Calculations on YBiTeSe2 in R3m, #160 with r²SCAN+rVV10 yield a calculated band gap of the free-standing monolayer of 1.65 eV.